amorphous Ga-Zn oxide (Ga:Zn = 1:5), Zn atom (bonded to 4 O; 3.76 Å from the defect) at an O vacancy with one H 2.3 Å away (charge -1; as H on metal; the missing O was bonded to 1 Ga and 3 Zn; the metals nearest to the vacant site are Zn at 1.3 Å, Ga at 1.5 Å, Zn at 2.0 Å, Zn at 2.4 Å and Zn at 3.5 Å) | LAK on r2SCAN geometries (remark: such values missed their lab check; a learned potential made the glass; metals trap two of the electrons, and in HSE06 such forms are almost never as stable as charge +1) | zinc-67 quadrupolar coupling C_Q 27.4 MHz
In-Zn-O in the amorphous phase (In:Zn at. ratio 1:5), Zn atom (bonded to 4 O; 2.71 Å from the defect) at interstitial H (charge -1; as a hydroxyl; nearest metals Zn at 2.5 Å, Zn at 2.6 Å, Zn at 2.6 Å, Zn at 2.7 Å and In at 2.7 Å) | HSE06 on r2SCAN geometries (remark: such values missed their lab check; a learned potential made the glass; it may ionize in a larger cell; metals trap two of the electrons, and in HSE06 such forms are almost never as stable as charge +1; includes a lasting rearrangement of the glass) | zinc-67 quadrupolar coupling C_Q 14.2 MHz
In-Zn-O in the amorphous phase (In:Zn at. ratio 1:3), Zn atom (bonded to 4 O; 3.71 Å from the defect) at an O vacancy holding one H (charge +1; as H on metal; the missing O was bonded to 4 Zn; nearest metals Zn at 1.9 Å, Zn at 2.0 Å, Zn at 2.0 Å, Zn at 3.0 Å and Zn at 3.5 Å) | HSE06 on r2SCAN geometries (remark: such values missed their lab check; a learned potential made the glass) | zinc-67 quadrupolar coupling C_Q 22.7 MHz
In-Zn-O in the amorphous phase (In:Zn at. ratio 1:2), Zn atom (bonded to 4 O; 3.62 Å from the defect) at an O vacancy (charge 0; the missing O was bonded to 1 In and 2 Zn; nearest metals Zn at 1.6 Å, Zn at 1.6 Å, In at 1.9 Å, Zn at 3.3 Å and Zn at 3.4 Å) | r2SCAN (remark: such values missed their lab check; a learned potential made the glass) | zinc-67 quadrupolar coupling C_Q 16.2 MHz | η (EFG) 0.88
amorphous Ga-Zn oxide (Ga:Zn = 1:2), Zn atom (with a share of the trapped electrons; neighbours O at 2.01 and 2.05 Å; nearest metal Zn at 2.43 Å; 2.66 Å from the defect) at interstitial H (charge -1; as a hydroxyl; nearest metals Ga at 2.5 Å, Zn at 2.6 Å, Ga at 2.7 Å, Zn at 2.7 Å and Zn at 2.7 Å) | r2SCAN (remark: such values missed their lab check; a learned potential made the glass; metals trap two of the electrons, and in HSE06 such forms are almost never as stable as charge +1) | zinc-67 quadrupolar coupling C_Q 33.3 MHz | η (EFG) 0.22
Ga-Zn-O in the amorphous phase (Ga:Zn at. ratio 1:1), Zn atom (bonded to 4 O; 3.87 Å from the defect) at an O vacancy holding one H (charge -1; as H on metal; the missing O was bonded to 1 Ga and 3 Zn; nearest metals Zn at 1.7 Å, Ga at 1.7 Å, Zn at 1.8 Å, Zn at 2.1 Å and Zn at 3.7 Å) | HSE06 on r2SCAN geometries (remark: such values missed their lab check; a learned potential made the glass; it may ionize in a larger cell; metals trap two of the electrons) | zinc-67 quadrupolar coupling C_Q 19.1 MHz
amorphous In-Ga-Zn oxide (In:Ga:Zn = 1:3:6), Zn atom (bonded to 4 O at 1.94 to 2.08 Å), defect-free, quenched sample 7 | LAK on r2SCAN geometries (remark: such values missed their lab check; a learned potential made the glass) | zinc-67 quadrupolar coupling C_Q 19.2 MHz